Task: estimate the MS0 result for trigonal Cd1 Ir2 Sn2 (space group P$\bar{3}$m1).
Answer: DOS within ~0.2 eV of E$_F$ 0.399 states/eV per atom